| crystal | space group | case | theory | remark | thermopower at 900 K for a doping level of 1e+18 cm⁻³ [uV/K] | thermopower at 900 K for a doping level of 1e+19 cm⁻³ [uV/K] | thermopower at 900 K for a doping level of 1e+20 cm⁻³ [uV/K] | thermopower at 900 K for a doping level of 1e+21 cm⁻³ [uV/K] |
|---|---|---|---|---|---|---|---|---|
| MgCd3Te4 | P-43m, #215 | holes | HSE06 + spin-orbit coupling | - | 639 | 441 | 250 | 99 |
| CsSn2Br5 | I4/mcm, #140 | electron transport | HSE06 + spin-orbit coupling | - | -616 | -418 | -230 | -109 |
| Ba3Hf2TiO9 | P-3m1, #164 | holes | r2SCAN + spin-orbit coupling | - | 854 | 656 | 458 | 260 |
| Ba3(PSe4)(PO4) | P-1, #2 | electron transport | HSE06 + spin-orbit coupling | - | -626 | -428 | -231 | -49 |
| tetragonal double perovskite Sr2CaWO6 | - | holes | r2SCAN + spin-orbit coupling | - | 898 | 699 | 501 | 303 |
| HfSi2O6 | C2/c, #15 | electron transport | HSE06 + spin-orbit coupling | The electrons are so heavy that they may hop rather than move in bands, which the calculation assumes | -830 | -632 | -434 | -234 |
| LuCuS2 | P3m1, #156 | holes | r2SCAN + spin-orbit coupling | - | 720 | 522 | 329 | 160 |
| Cu3Mg2SbO6 | R-3c, #167 | holes | r2SCAN + spin-orbit coupling | The undoped crystal's own electrons and holes change the coefficient by 10 μV/K or more up to 10¹⁸ per cm³ at 900 K, and the second set's often at heavier doping and lower temperature too. Those values hang on the gap, and on giving electrons and holes the same relaxation time. r2SCAN usually makes a gap too narrow. HSE06 gives these bands a gap of 2.50 eV | 866 | 692 | 494 | 293 |